Simulation summary

TASK on r2SCAN geometries gives AlN (P63mc) with C on 2.78% of the Al sites (1.3×10²¹ cm⁻³) (periodic array of neutral dopants, at the undoped r2SCAN lattice, site symmetry m, no spin-orbit coupling) (remark: not checked against measurements) a net magnetic moment per dopant of 1 μ_B, a μ(C) of 0.49 μ_B and a spin magnetic moment on the atoms coordinating C of -0.01 μ_B.

LAK on r2SCAN geometries predicts that 3C-SiC (F-43m) with Zn on 1.56% of the C sites (7.6×10²⁰ cm⁻³) (periodic array of neutral dopants, at the undoped r2SCAN lattice, no spin-orbit coupling) (remark: not checked against measurements) has a net magnetic moment per dopant of 2 μ_B, a μ(Zn) of 0.43 μ_B and a spin magnetic moment on the atoms coordinating Zn of 0.41 μ_B.